Relaxed structures from a DFT study of CH3CH2CH2CH adsorbed on Al-terminated Ni2Al3(10-11)

They can include metastable forms and reference structures, such as a clean host or a free molecule. Learned potentials proposed many of the starting structures, and made any amorphous part.

A slab (Al60C4H8Ni30), relaxed in rev-vdW-DF2 with the first 50 atoms held:
102
Lattice="11.7163 0 0 -5.5533 10.3166 0 0 0 27.5" pbc="T T F"
Al 5.361 1.13 6
Al 1.908 3.193 6
Al -1.546 5.256 6
Al 6.716 7.32 6
Al 3.262 9.383 6
Al 2.685 0.572 6.108
Al 8.154 1.882 6.054
Al -0.769 2.635 6.108
Al 4.7 3.946 6.054
Al 7.493 4.698 6.108
Al 1.246 6.009 6.054
Al 4.039 6.762 6.108
Al -2.208 8.072 6.054
Al 0.585 8.825 6.108
Al 6.055 10.136 6.054
Ni 9.837 0.777 7.418
Ni 6.383 2.841 7.418
Ni 2.929 4.904 7.418
Ni -0.524 6.967 7.418
Ni -3.978 9.031 7.418
Ni 7.162 0.221 7.528
Ni 3.708 2.284 7.528
Ni 0.254 4.348 7.528
Ni -3.2 6.411 7.528
Ni 5.063 8.474 7.528
Al 2.598 0.427 8.839
Al -0.856 2.49 8.839
Al 7.407 4.553 8.839
Al 3.953 6.617 8.839
Al 0.499 8.68 8.839
Al 5.391 1.179 8.892
Al 8.184 1.932 8.946
Al 1.937 3.243 8.892
Al 4.73 3.995 8.946
Al -1.517 5.306 8.892
Al 1.276 6.059 8.946
Al 6.746 7.369 8.892
Al -2.178 8.122 8.946
Al 3.292 9.433 8.892
Al 6.085 10.185 8.946
Ni 7.074 0.074 10.257
Ni 3.62 2.138 10.257
Ni 0.166 4.201 10.257
Ni -3.287 6.264 10.257
Ni 4.975 8.328 10.257
Ni 0.945 1.582 10.366
Ni 9.207 3.645 10.366
Ni 5.753 5.708 10.366
Ni 2.299 7.771 10.366
Ni -1.155 9.835 10.366
Al 8.107 1.784 11.625
Al 4.656 3.858 11.624
Al 1.183 5.929 11.643
Al 6.004 10.061 11.646
Al 2.602 0.448 11.719
Al 1.98 3.288 11.743
Al 7.405 4.559 11.674
Al 3.971 6.648 11.694
Al -2.244 7.973 11.652
Al 0.505 8.699 11.727
Al 5.408 1.212 11.767
Al -0.813 2.548 11.772
Al 6.776 7.414 11.766
Al 3.318 9.467 11.769
Al -1.506 5.319 11.859
Ni 9.082 3.451 13.124
Ni 0.814 1.405 13.248
Ni 6.412 2.913 13.237
Ni 3.019 5.007 13.201
Ni 5.648 5.524 13.183
Ni 2.194 7.593 13.189
Ni -1.28 9.65 13.21
Ni 9.878 0.85 13.268
Ni -0.474 7.021 13.311
Ni -3.92 9.105 13.274
Al 7.989 1.645 14.396
Al 1.866 3.225 14.424
Al 4.514 3.65 14.387
Al 7.552 4.756 14.382
Al 1.139 5.746 14.411
Al 4.088 6.839 14.446
Al -2.369 7.765 14.433
Al 5.885 9.842 14.42
Al 2.716 0.663 14.476
Al 5.359 1.097 14.471
Al 6.712 7.289 14.469
Al 0.601 8.856 14.486
Al 3.223 9.377 14.466
Al -0.824 2.58 14.634
Al -1.546 5.174 14.699
C -1.152 3.823 16.182
H 8.497 3.237 16.565
H -0.233 4.062 16.742
C 9.439 3.427 17.136
H 10.014 1.353 17.297
H 9.183 4.264 17.816
C 9.734 2.18 17.977
H 7.675 1.512 18.226
H -1.093 2.373 18.602
C 8.553 1.753 18.847
H 8.791 0.862 19.446
H 8.259 2.556 19.54

A slab (Al60C4H8Ni30), relaxed in rev-vdW-DF2 with the first 50 atoms held:
102
Lattice="11.7163 0 0 -5.5533 10.3166 0 0 0 27.5" pbc="T T F"
Al 5.361 1.13 6
Al 1.908 3.193 6
Al -1.546 5.256 6
Al 6.716 7.32 6
Al 3.262 9.383 6
Al 2.685 0.572 6.108
Al 8.154 1.882 6.054
Al -0.769 2.635 6.108
Al 4.7 3.946 6.054
Al 7.493 4.698 6.108
Al 1.246 6.009 6.054
Al 4.039 6.762 6.108
Al -2.208 8.072 6.054
Al 0.585 8.825 6.108
Al 6.055 10.136 6.054
Ni 9.837 0.777 7.418
Ni 6.383 2.841 7.418
Ni 2.929 4.904 7.418
Ni -0.524 6.967 7.418
Ni -3.978 9.031 7.418
Ni 7.162 0.221 7.528
Ni 3.708 2.284 7.528
Ni 0.254 4.348 7.528
Ni -3.2 6.411 7.528
Ni 5.063 8.474 7.528
Al 2.598 0.427 8.839
Al -0.856 2.49 8.839
Al 7.407 4.553 8.839
Al 3.953 6.617 8.839
Al 0.499 8.68 8.839
Al 5.391 1.179 8.892
Al 8.184 1.932 8.946
Al 1.937 3.243 8.892
Al 4.73 3.995 8.946
Al -1.517 5.306 8.892
Al 1.276 6.059 8.946
Al 6.746 7.369 8.892
Al -2.178 8.122 8.946
Al 3.292 9.433 8.892
Al 6.085 10.185 8.946
Ni 7.074 0.074 10.257
Ni 3.62 2.138 10.257
Ni 0.166 4.201 10.257
Ni -3.287 6.264 10.257
Ni 4.975 8.328 10.257
Ni 0.945 1.582 10.366
Ni 9.207 3.645 10.366
Ni 5.753 5.708 10.366
Ni 2.299 7.771 10.366
Ni -1.155 9.835 10.366
Al 8.096 1.817 11.646
Al 1.209 5.934 11.636
Al -2.238 7.992 11.638
Al 2.631 0.469 11.733
Al -0.856 2.502 11.7
Al 1.946 3.3 11.721
Al 4.635 3.837 11.708
Al 7.419 4.563 11.707
Al 6.796 7.413 11.724
Al 0.517 8.686 11.715
Al 5.996 10.048 11.657
Al 5.429 1.216 11.775
Al -1.488 5.343 11.783
Al 3.981 6.691 11.779
Al 3.298 9.49 11.771
Ni 5.651 5.559 13.114
Ni 0.85 1.401 13.183
Ni 9.092 3.447 13.235
Ni 2.992 4.958 13.169
Ni -3.936 9.111 13.233
Ni -1.263 9.652 13.215
Ni 9.881 0.874 13.277
Ni 6.396 2.962 13.32
Ni -0.462 7.056 13.291
Ni 2.196 7.557 13.281
Al 7.899 1.502 14.381
Al -0.649 2.757 14.422
Al 2.09 3.102 14.371
Al 7.526 4.827 14.431
Al 1.086 5.625 14.371
Al 6.593 7.361 14.376
Al -2.415 7.766 14.396
Al 0.684 9.013 14.429
Al 2.657 0.525 14.536
Al 5.181 1.253 14.464
Al -1.56 5.242 14.493
Al 3.376 9.275 14.462
Al 5.939 9.945 14.469
Al 3.982 6.59 14.743
Al 4.675 3.995 14.783
C 4.352 5.311 16.293
H 5.306 5.613 16.767
H 2.43 4.491 16.875
H 2.205 6.917 17.234
C 3.277 5.043 17.339
C 2.697 6.298 18.012
H 4.502 7.523 18.046
H 3.669 4.367 18.125
H 1.902 5.995 18.715
C 3.737 7.144 18.741
H 3.273 8.011 19.234
H 4.252 6.551 19.515

A slab (Al60C4H8Ni30), relaxed in rev-vdW-DF2 with the first 50 atoms held:
102
Lattice="11.7163 0 0 -5.5533 10.3166 0 0 0 27.5" pbc="T T F"
Al 5.361 1.13 6
Al 1.908 3.193 6
Al -1.546 5.256 6
Al 6.716 7.32 6
Al 3.262 9.383 6
Al 2.685 0.572 6.107
Al 8.154 1.882 6.054
Al -0.769 2.635 6.107
Al 4.7 3.946 6.054
Al 7.493 4.698 6.107
Al 1.246 6.009 6.054
Al 4.039 6.762 6.107
Al -2.208 8.072 6.054
Al 0.585 8.825 6.107
Al 6.055 10.136 6.054
Ni 9.837 0.777 7.418
Ni 6.383 2.841 7.418
Ni 2.929 4.904 7.418
Ni -0.524 6.967 7.418
Ni -3.978 9.031 7.418
Ni 7.162 0.221 7.528
Ni 3.708 2.284 7.528
Ni 0.254 4.348 7.528
Ni -3.2 6.411 7.528
Ni 5.063 8.474 7.528
Al 2.598 0.427 8.839
Al -0.856 2.49 8.839
Al 7.407 4.553 8.839
Al 3.953 6.617 8.839
Al 0.499 8.68 8.839
Al 5.391 1.179 8.892
Al 8.184 1.932 8.946
Al 1.937 3.243 8.892
Al 4.73 3.995 8.946
Al -1.517 5.306 8.892
Al 1.276 6.059 8.946
Al 6.746 7.369 8.892
Al -2.178 8.122 8.946
Al 3.292 9.433 8.892
Al 6.085 10.185 8.946
Ni 7.074 0.074 10.257
Ni 3.62 2.138 10.257
Ni 0.166 4.201 10.257
Ni -3.287 6.264 10.257
Ni 4.975 8.328 10.257
Ni 0.945 1.582 10.366
Ni 9.207 3.645 10.366
Ni 5.753 5.708 10.366
Ni 2.299 7.771 10.366
Ni -1.155 9.835 10.366
Al 8.089 1.802 11.648
Al 4.661 3.853 11.64
Al 1.189 5.931 11.624
Al -2.272 7.984 11.63
Al 6.014 10.056 11.646
Al -0.836 2.501 11.72
Al 1.957 3.305 11.737
Al 7.421 4.568 11.726
Al 3.97 6.647 11.692
Al 0.507 8.685 11.682
Al 2.631 0.494 11.778
Al 5.402 1.197 11.849
Al -1.497 5.336 11.767
Al 6.763 7.409 11.766
Al 3.318 9.478 11.768
Ni -1.264 9.637 13.129
Ni 9.104 3.444 13.209
Ni 2.977 5.03 13.2
Ni 5.647 5.535 13.183
Ni -0.475 7.026 13.244
Ni 2.183 7.587 13.183
Ni 9.879 0.862 13.273
Ni 0.855 1.374 13.264
Ni 6.408 2.912 13.304
Ni -3.935 9.098 13.261
Al 7.957 1.589 14.425
Al 1.968 3.163 14.411
Al 4.528 3.739 14.408
Al 1.074 5.695 14.388
Al 4.086 6.845 14.443
Al -2.333 7.828 14.41
Al 0.605 8.898 14.398
Al 5.869 9.832 14.418
Al -0.702 2.709 14.474
Al 7.51 4.722 14.487
Al -1.58 5.239 14.471
Al 6.737 7.277 14.462
Al 3.225 9.366 14.473
Al 2.661 0.468 14.661
Al 5.28 1.101 14.667
C 3.94 0.755 16.174
H -1.343 10.06 16.548
H 3.322 2.676 16.964
C 3.743 1.718 17.335
H 5.774 2.442 17.397
H 2.99 1.322 18.044
C 5.029 2.034 18.107
H 5.462 1.092 18.489
H 4.411 3.975 18.878
C 4.814 3.02 19.252
H 5.752 3.239 19.783
H 4.097 2.625 19.988

A slab (Al60C4H8Ni30), relaxed in rev-vdW-DF2 with the first 50 atoms held:
102
Lattice="11.7163 0 0 -5.5533 10.3166 0 0 0 27.5" pbc="T T F"
Al 5.361 1.13 6
Al 1.908 3.193 6
Al -1.546 5.256 6
Al 6.716 7.32 6
Al 3.262 9.383 6
Al 2.685 0.572 6.108
Al 8.154 1.882 6.054
Al -0.769 2.635 6.108
Al 4.7 3.946 6.054
Al 7.493 4.698 6.108
Al 1.246 6.009 6.054
Al 4.039 6.762 6.108
Al -2.208 8.072 6.054
Al 0.585 8.825 6.108
Al 6.055 10.136 6.054
Ni 9.837 0.777 7.418
Ni 6.383 2.841 7.418
Ni 2.929 4.904 7.418
Ni -0.524 6.967 7.418
Ni -3.978 9.031 7.418
Ni 7.162 0.221 7.528
Ni 3.708 2.284 7.528
Ni 0.254 4.348 7.528
Ni -3.2 6.411 7.528
Ni 5.063 8.474 7.528
Al 2.598 0.427 8.839
Al -0.856 2.49 8.839
Al 7.407 4.553 8.839
Al 3.953 6.617 8.839
Al 0.499 8.68 8.839
Al 5.391 1.179 8.892
Al 8.184 1.932 8.946
Al 1.937 3.243 8.892
Al 4.73 3.995 8.946
Al -1.517 5.306 8.892
Al 1.276 6.059 8.946
Al 6.746 7.369 8.892
Al -2.178 8.122 8.946
Al 3.292 9.433 8.892
Al 6.085 10.185 8.946
Ni 7.074 0.074 10.257
Ni 3.62 2.138 10.257
Ni 0.166 4.201 10.257
Ni -3.287 6.264 10.257
Ni 4.975 8.328 10.257
Ni 0.945 1.582 10.366
Ni 9.207 3.645 10.366
Ni 5.753 5.708 10.366
Ni 2.299 7.771 10.366
Ni -1.155 9.835 10.366
Al 4.664 3.872 11.637
Al 1.216 5.928 11.639
Al 5.997 10.071 11.646
Al 2.598 0.439 11.7
Al 5.4 1.238 11.72
Al 8.088 1.774 11.708
Al -0.843 2.5 11.708
Al -1.466 5.35 11.723
Al 3.972 6.623 11.716
Al -2.266 7.986 11.656
Al 0.532 8.723 11.733
Al 1.966 3.279 11.784
Al 7.435 4.627 11.779
Al 6.753 7.428 11.77
Al 3.329 9.47 11.775
Ni 9.106 3.496 13.114
Ni 0.831 1.384 13.235
Ni 6.448 2.897 13.17
Ni -0.48 7.048 13.232
Ni 2.191 7.59 13.214
Ni -1.249 9.654 13.183
Ni 9.848 0.9 13.322
Ni 2.993 4.992 13.291
Ni 5.65 5.494 13.284
Ni -3.934 9.129 13.277
Al 2.808 0.697 14.421
Al 5.549 1.037 14.369
Al -0.737 2.761 14.433
Al 4.54 3.559 14.37
Al -1.661 5.296 14.376
Al 1.043 5.706 14.397
Al 4.136 6.95 14.431
Al 5.799 9.759 14.382
Al 1.893 3.18 14.495
Al 6.825 7.217 14.46
Al -2.325 7.878 14.465
Al 0.558 8.777 14.537
Al 3.08 9.509 14.465
Al 7.445 4.536 14.739
Al 8.127 1.939 14.789
C 7.801 3.261 16.295
H 5.809 2.589 16.829
H 8.748 3.554 16.789
C 6.706 3.027 17.324
H 5.947 5.047 17.33
H 7.022 2.266 18.065
C 6.255 4.287 18.074
H 4.23 3.621 18.522
H 7.12 4.721 18.605
C 5.109 4.025 19.049
H 4.797 4.945 19.565
H 5.4 3.292 19.816

A slab (Al60C4H8Ni30), relaxed in rev-vdW-DF2 with the first 50 atoms held:
102
Lattice="11.7163 0 0 -5.5533 10.3166 0 0 0 27.5" pbc="T T F"
Al 5.361 1.13 6
Al 1.908 3.193 6
Al -1.546 5.256 6
Al 6.716 7.32 6
Al 3.262 9.383 6
Al 2.685 0.572 6.108
Al 8.154 1.882 6.054
Al -0.769 2.635 6.108
Al 4.7 3.946 6.054
Al 7.493 4.698 6.108
Al 1.246 6.009 6.054
Al 4.039 6.762 6.108
Al -2.208 8.072 6.054
Al 0.585 8.825 6.108
Al 6.055 10.136 6.054
Ni 9.837 0.777 7.418
Ni 6.383 2.841 7.418
Ni 2.929 4.904 7.418
Ni -0.524 6.967 7.418
Ni -3.978 9.031 7.418
Ni 7.162 0.221 7.528
Ni 3.708 2.284 7.528
Ni 0.254 4.348 7.528
Ni -3.2 6.411 7.528
Ni 5.063 8.474 7.528
Al 2.598 0.427 8.839
Al -0.856 2.49 8.839
Al 7.407 4.553 8.839
Al 3.953 6.617 8.839
Al 0.499 8.68 8.839
Al 5.391 1.179 8.892
Al 8.184 1.932 8.946
Al 1.937 3.243 8.892
Al 4.73 3.995 8.946
Al -1.517 5.306 8.892
Al 1.276 6.059 8.946
Al 6.746 7.369 8.892
Al -2.178 8.122 8.946
Al 3.292 9.433 8.892
Al 6.085 10.185 8.946
Ni 7.074 0.074 10.257
Ni 3.62 2.138 10.257
Ni 0.166 4.201 10.257
Ni -3.287 6.264 10.257
Ni 4.975 8.328 10.257
Ni 0.945 1.582 10.366
Ni 9.207 3.645 10.366
Ni 5.753 5.708 10.366
Ni 2.299 7.771 10.366
Ni -1.155 9.835 10.366
Al 8.089 1.802 11.649
Al 4.66 3.853 11.641
Al 1.189 5.93 11.624
Al -2.272 7.984 11.629
Al 6.014 10.056 11.647
Al -0.837 2.501 11.72
Al 1.956 3.304 11.74
Al 7.421 4.567 11.725
Al 3.97 6.646 11.691
Al 0.507 8.685 11.682
Al 2.63 0.494 11.777
Al 5.403 1.198 11.847
Al -1.498 5.336 11.767
Al 6.762 7.409 11.766
Al 3.318 9.478 11.77
Ni -1.264 9.637 13.125
Ni 9.104 3.444 13.209
Ni 2.977 5.031 13.2
Ni 5.647 5.534 13.185
Ni -0.475 7.026 13.243
Ni 2.183 7.587 13.182
Ni 9.878 0.862 13.274
Ni 0.855 1.373 13.266
Ni 6.407 2.912 13.303
Ni -3.935 9.097 13.26
Al 7.956 1.591 14.427
Al 1.97 3.161 14.416
Al 4.527 3.739 14.411
Al 1.073 5.693 14.387
Al 4.087 6.848 14.441
Al -2.332 7.83 14.41
Al 0.603 8.898 14.398
Al 5.867 9.83 14.417
Al -0.701 2.71 14.473
Al 7.511 4.721 14.487
Al -1.581 5.24 14.471
Al 6.739 7.276 14.461
Al 3.222 9.367 14.475
Al 2.66 0.465 14.66
Al 5.278 1.102 14.663
C 3.945 0.731 16.17
H -1.336 10.026 16.511
H 3.23 2.591 17.018
C 3.739 1.665 17.355
H 5.672 2.631 17.362
H 6.155 0.214 17.849
H 3.054 1.2 18.091
C 5.034 2.074 18.076
C 5.824 0.898 18.646
H 4.785 2.781 18.887
H 6.72 1.242 19.183
H 5.21 0.317 19.353
